Calculated properties

| formula | symmetry | theory | result |
|---|---|---|---|
| LaY4Cu | P4/mmm, No. 123 | DFT-PBEsol | ρ_calc 5.533 g/cm³; mean nearest-neighbour distance 3.244 Å; a 3.509 Å; lattice parameter c 13.61 Å; mean Cu-site bond distance (CN = 8) 2.979 Å |
| ZnPSe3 | R-3, No. 148 | GW (G0W0 from r²SCAN) | computed energy band gap 2.5 eV |